According to r²SCAN, TaSiAs (P4/nmm) has a ΔEf of -0.55 eV per atom.

According to HSE, Cd2SeS (P3m1) has a ΔEf of -0.76 eV per atom.

According to r²SCAN, Na2SrCl4 (Cmcm) has a ΔEf of -2.40 eV per atom.

According to r2SCAN+rVV10, CuAl5Te8 (P-42m) has a ΔEf of -0.48 eV per atom.